DFT results

formula & space group & method & result \\
\hline
ZrCoAu & Cmcm & r²SCAN & Zr 4d PDOS at EF (states/eV/Zr atom) 0.50; Co 3d PDOS at EF (states/eV/Co atom) 0.39; Au 5d PDOS at EF (states/eV/Au atom) 0.042 \\
Cs3SnSb3 & Cm & r²SCAN+rVV10 & Sn 5s PDOS at EF (states/eV/Sn atom) 0.003; Sn 5p PDOS at EF (states/eV/Sn atom) 0.010; Sb 5s PDOS at EF (states/eV/Sb atom) 0.005; Sb 5p PDOS at EF (states/eV/Sb atom) 0.034 \\
LaPtAuGa2 & P4/nmm, #129 & r²SCAN & La 5d PDOS at EF (states/eV/La atom) 0.77; La 4f PDOS at EF (states/eV/La atom) 0.076; Pt 5d PDOS at EF (states/eV/Pt atom) 0.42; Au 5d PDOS at EF (states/eV/Au atom) 0.085; Ga 4s PDOS at EF (states/eV/Ga atom) 0.039; Ga 4p PDOS at EF (states/eV/Ga atom) 0.42 \\
Pt5AgZn4 & P4/mmm, #123 & r²SCAN & Pt 5d PDOS at EF (states/eV/Pt atom) 0.22; Ag 4d PDOS at EF (states/eV/Ag atom) 0.081; Zn 3d PDOS at EF (states/eV/Zn atom) 0.009 \\